Simulation summary

Calculations on orthorhombic VTa2NbO8 in No. 35 (+2% biaxial (001) strain at constant perpendicular cell length) with LDA yield a net magnetic moment of 0.2 μB/atom.
With r²SCAN, we obtain for post-spinel NaMn2O4 a net magnetic moment of 1.0 μB/atom.
Calculations on tetragonal Mg14CuCoO16 in No. 123 (biaxial ε∥ = -1.5%, (001) plane) with GGA-PBEsol (remark: doubtful: a reported test of magnetic order or of stability may not show what is said of it) yield a net magnetic moment of 0.1 μB/atom.
With LDA, we obtain for Co2PtNi in P4/mmm a net magnetic moment of 1.2 μB/atom.
Calculations on Zn2NiO3 in P-3m1 (on the lattice of Mn2NiO3) with r²SCAN yield a net magnetic moment of 0.0 μB/atom.
Calculations on cubic Ag4CrF7 in No. 216 with r²SCAN yield a net magnetic moment of 0.2 μB/atom.
Calculations on cubic Cu6FeGeS8 in No. 216 (biaxial ε∥ = -0.8%, (001) plane) with GGA-PBEsol yield a net magnetic moment of 0.2 μB/atom.
With r²SCAN, we obtain for V2SiO5 in Cmc21 a net magnetic moment of 0.0 μB/atom.